rhombohedral Ti$_2$GaP [R-3m] was studied in PET-MAD-S 1.6 (machine-learned potential), where its bulk elastic modulus equals 121 GPa.